At the r2SCAN+rVV10 level, monoclinic Bi5Sc6Te (space group C2/m) shows a 3d-projected local density of states at the Fermi level per eV per scandium atom of 0.42, a 6s-projected local density of states at the Fermi level per eV per bismuth atom of 0.001, a 6p-projected local density of states at the Fermi level per eV per bismuth atom of 0.064, a 5s-projected local density of states at the Fermi level per eV per tellurium atom of 0.001 and a 5p-projected local density of states at the Fermi level per eV per tellurium atom of 0.042.
At the r2SCAN level, monoclinic CoLa4Mg (space group C2/c) shows a resistivity–mean free path product along the worst axis of 36.6 ×10⁻¹⁶ Ω m² and a spin polarization of the current of 3 %.
According to r2SCAN, monoclinic IrLa3Si3 (space group C2/m) has a mean La Bader volume of 24.1 Å^3, a mean Ir Bader volume of 26.1 Å^3 and a mean Si Bader volume of 22.8 Å^3.
According to r2SCAN, monoclinic CuKP2S5 (space group P2_1/c) has an EFG tensor eigenvalue Vzz for K of -0.91 ×10²¹ V/m², an asymmetry parameter η of the K EFG tensor of 0.18, an abs(CQ) for K of 1.33 MHz, a highest zero-field quadrupole resonance frequency of the K nuclei of 0.671 MHz, an EFG tensor eigenvalue Vzz for Cu of 1.86 ×10²¹ V/m² and an asymmetry parameter η of the Cu EFG tensor of 0.58.
According to r2SCAN, tetragonal As2BaCuTi (space group I-4m2) has a logarithmic volume derivative of the magnetic moment of 2.09 and a bulk modulus of 61.3 GPa.
According to r2SCAN, trigonal Al2O8PbTi2 (space group P-3) has a distance to the convex hull of 86 meV/atom, a cohesive energy Ec of 6.17 eV per atom, a crystallographic density Dx of 4.02 g/cc and a formation energy E_f calculated with spin–orbit coupling (SOC) of -2.908 eV per atom.
At the r2SCAN level, Sr3Pt3Ga8 (space group Immm) shows a minimum Pt–Ga interatomic distance of 2.52 angstrom, a minimum Sr–Pt interatomic distance of 3.07 angstrom and a minimum Sr–Ga interatomic distance of 3.19 angstrom.
According to r2SCAN, GdNi2GeSi (space group I4mm) has an E_f of -0.77 eV per atom.
At the r2SCAN level, tetragonal NiTi2Zn (space group P4/mmm) shows a 3d-projected local density of states at the Fermi level per eV per titanium atom of 0.54, a 3d-projected local density of states at the Fermi level per eV per nickel atom of 0.53 and a 3d-projected local density of states at the Fermi level per eV per zinc atom of 0.005.
According to r2SCAN, orthorhombic Hf2LiN4Pr (space group Cmcm) (remark: 4f levels left out) has a calculated Eg of 0.31 eV.
At the r2SCAN+U level, Mn2O3F (space group Amm2) shows an energy separation to the next valence band of the same spin of 0.62 eV.
At the r2SCAN level, orthorhombic ordered CaPt3As0.5P0.5 (space group Pmmn) shows an intraband plasma frequency of 3.70 eV, an rms electron group velocity at EF of 5.45 ×10⁵ m/s, a product of resistivity and mean free path of 21.7 ×10⁻¹⁶ Ω m², a lowest plasma frequency ωp of 3.08 eV, a ħω_p (max) of 4.01 eV and a figure of merit ρλ along the optimal transport axis of 19.4 ×10⁻¹⁶ Ω m².